Computed values

1. ScFeNiGe2 in I-4m2: r²SCAN with spin–orbit coupling orbital magnetic moment of iron with spins along c 0.047 Bohr magnetons, μ_orb of Fe (spins ∥ [110]) 0.067 Bohr magnetons
2. NaLiCoO3 in C2/c: r²SCAN with spin–orbit coupling orbital moment per Co atom for M ∥ [0.93 0 1] 0.022 Bohr magnetons
3. VCrRhIr in Pmmm: r²SCAN with spin–orbit coupling orbital magnetic moment of chromium with spins along c 0.027 Bohr magnetons
4. Zr₆MnTe₂ in P-62m: r²SCAN with spin–orbit coupling orbital magnetic moment of manganese with spins along c 0.003 Bohr magnetons, mL(Mn) with spins along the a direction 0.002 Bohr magnetons
5. tetragonal Mn₂NiGa in I-4m2: r²SCAN with spin–orbit coupling orbital magnetic moment of nickel with spins along c 0.021 Bohr magnetons, mL(Ni) with spins along the a direction 0.011 Bohr magnetons
6. Co₂Ir₆Ga in P4₂/mnm: r²SCAN with spin–orbit coupling orbital magnetic moment of cobalt with spins along c 0.058 Bohr magnetons, orbital magnetic moment of gallium with spins along c -0.001 Bohr magnetons, mL(Co) with spins along the a direction 0.064 Bohr magnetons, mL(Ga) with spins along the a direction -0.003 Bohr magnetons
7. FeRh2Pt6 in P42/mnm: r²SCAN with spin–orbit coupling orbital magnetic moment of iron with spins along c 0.055 Bohr magnetons, orbital magnetic moment of rhodium with spins along c 0.018 Bohr magnetons, μ_orb of Fe (spins ∥ [110]) 0.067 Bohr magnetons, μ_orb of Rh (spins ∥ [110]) 0.033 Bohr magnetons
8. Fe₃Ir₂ in C2/m: r²SCAN with spin–orbit coupling orbital moment per Ir atom for M ∥ [0.42 0 1] 0.028 Bohr magnetons, Ir orbital moment for magnetization along the b axis 0.005 Bohr magnetons
9. K3Mn2Cl2F5 in I4/mmm: r²SCAN with spin–orbit coupling orbital magnetic moment of manganese with spins along c 0.002 Bohr magnetons, μ_orb of Mn (spins ∥ [1 −1 0]) 0.003 Bohr magnetons
10. WCrMn in Imma: r²SCAN with spin–orbit coupling μ_orb of W (spins ∥ [1 0 −4]) -0.011 Bohr magnetons, μ_orb of Cr (spins ∥ [1 0 −4]) 0.000 Bohr magnetons, μ_orb of Mn (spins ∥ [1 0 −4]) 0.040 Bohr magnetons, orbital moment per W atom for M ∥ [1 0 0.13] -0.002 Bohr magnetons, orbital moment per Cr atom for M ∥ [1 0 0.13] -0.011 Bohr magnetons, orbital moment per Mn atom for M ∥ [1 0 0.13] 0.029 Bohr magnetons
11. Zr3VCo8 in R3m: r²SCAN with spin–orbit coupling orbital magnetic moment of vanadium with spins along c -0.016 Bohr magnetons, mL(V) with spins along the a direction -0.014 Bohr magnetons
12. V₃Cr₂Ga₂ in C2/m: r²SCAN with spin–orbit coupling orbital moment per Cr atom for M ∥ [1 0 0.07] -0.012 Bohr magnetons, Cr orbital moment for magnetization along the b axis -0.012 Bohr magnetons
13. TiVMn2 in P4/mmm: r²SCAN with spin–orbit coupling orbital magnetic moment of titanium with spins along c -0.014 Bohr magnetons, orbital magnetic moment of manganese with spins along c 0.012 Bohr magnetons, mL(Mn) with spins along the a direction 0.012 Bohr magnetons
14. MnRuPtZn in F-43m: r²SCAN with spin–orbit coupling μ_orb of Mn (spins ∥ [1 −1 1]) 0.034 Bohr magnetons, μ_orb of Ru (spins ∥ [1 −1 1]) -0.048 Bohr magnetons, μ_orb of Pt (spins ∥ [1 −1 1]) 0.017 Bohr magnetons, μ_orb of Mn (spins ∥ [110]) 0.037 Bohr magnetons, μ_orb of Pt (spins ∥ [110]) 0.020 Bohr magnetons
15. GdScO₃ in R-3c: r²SCAN with spin–orbit coupling orbital magnetic moment of gadolinium with spins along c 0.014 Bohr magnetons, mL(Gd) with spins along the a direction 0.015 Bohr magnetons
16. BaCo₂P₂ in I4/mmm: r²SCAN with spin–orbit coupling orbital magnetic moment of cobalt with spins along c 0.007 Bohr magnetons, mL(Co) with spins along the a direction 0.009 Bohr magnetons
17. Ba2BiRuO6 in Fm-3m: r²SCAN with spin–orbit coupling orbital magnetic moment of ruthenium with spins along c -0.013 Bohr magnetons, mL(Ru) with spins along the a direction -0.012 Bohr magnetons
18. Ti₃Fe₈Al in P3m1: r²SCAN with spin–orbit coupling orbital magnetic moment of aluminum with spins along c -0.002 Bohr magnetons, mL(Al) with spins along the a direction -0.002 Bohr magnetons
19. MnFe₅ in Cmmm: r²SCAN with spin–orbit coupling mL(Mn) with spins along the a direction -0.002 Bohr magnetons, Mn orbital moment for magnetization along the b axis -0.003 Bohr magnetons
20. Mn2C in Pbcn: r²SCAN with spin–orbit coupling mL(Mn) with spins along the a direction 0.012 Bohr magnetons, Mn orbital moment for magnetization along the b axis 0.012 Bohr magnetons
21. MnHf₃Se₈ in R-3m: r²SCAN with spin–orbit coupling orbital magnetic moment of manganese with spins along c 0.031 Bohr magnetons
22. Rh₂Pt₉Zn in P4/mmm: r²SCAN with spin–orbit coupling orbital magnetic moment of rhodium with spins along c -0.001 Bohr magnetons, mL(Rh) with spins along the a direction 0.018 Bohr magnetons
23. MnTiSe₃ in C2/m: r²SCAN with spin–orbit coupling orbital moment per Mn atom for M ∥ [1 0 −0.69] 0.017 Bohr magnetons, Mn orbital moment for magnetization along the b axis 0.013 Bohr magnetons
24. Rb₂NaMnF₆ in I4/mmm: r²SCAN with spin–orbit coupling mL(Mn) with spins along the a direction -0.004 Bohr magnetons